DFT results

ZnMe2 adsorbed on hydroxylated α-Al2O3(0001), with 15.3 bridging OH per nm² (adsorbed without dissociation, 0.73/nm²) was studied in rev-vdW-DF2//r2SCAN+rVV10 (remark: not checked against measurements), where its adsorption energy (negative if bound) equals -0.55 eV.

Within RPBE-D3//r2SCAN+rVV10, SiMe2Cl2 adsorbed on bare Si(100), with buckled dimers (p(2×2)) (adsorbed without dissociation, 0.85/nm²) (remark: the same calculation in r2SCAN+rVV10 missed its lab check; at best metastable, as a reacted form is lower in r2SCAN+rVV10) is found to have an adsorption energy (negative if bound) of -0.47 eV.

Within r2SCAN+rVV10, tricarbonyl(2,3-dimethylbutadiene)ruthenium adsorbed on amorphous SiO2 with 2.1 OSiMe3 and 2.1 OH per nm² (adsorbed without dissociation, 0.69/nm²) (remark: not checked against measurements; one small patch, and a learned potential made the glass; the surface is metastable, as it has a lower form) is found to have an adsorption energy (negative if bound) of -0.75 eV.

BH₃ adsorbed on OH-terminated amorphous HfO₂ (6.7 OH nm⁻²) (adsorbed without dissociation, 0.84/nm²) was studied in RPBE-D3//r2SCAN+rVV10 (remark: not checked against measurements; one small patch, and a learned potential made the glass; counts from the monomer, though the vapour can be largely dimers), where its adsorption energy (negative if bound) equals -1.60 eV.

Mo((CH3)3CN)2(N(CH3)2)2 adsorbed on Mo(110) precovered with 9.1 NH per nm² (1.75 nm² surface supercell) was studied in optB88-vdW//rev-vdW-DF2 (remark: the same calculation in rev-vdW-DF2 missed its lab check on clean surfaces; it may split as it lands), where its adsorption energy (negative if bound) equals -1.37 eV.

RuCp2 adsorbed on bare monoclinic ZrO2(-111) (adsorbed without dissociation, 0.75/nm²) was studied in RPA+rSE@PBEsol//r2SCAN+rVV10 (remark: not checked against measurements), where its adsorption energy (negative if bound) equals -0.93 eV.

Within HSE06-D3//r2SCAN+rVV10, octafluorocyclobutane adsorbed on β-Si3N4(0001) with 6.0 OH and 6.0 NH per nm² (adsorbed without dissociation, 0.67/nm²) (remark: not checked against measurements; the surface is metastable, as it has a lower form) is found to have an adsorption energy (negative if bound) of -0.34 eV.

trisilylamine adsorbed on bare anatase TiO2(101) (coverage 0.86 per nm², intact) was studied in ωB97M-V//r2SCAN+rVV10 (remark: not checked against measurements; at best metastable, as a reacted form is lower in r2SCAN+rVV10), where its adsorption energy (negative if bound) equals -0.98 eV.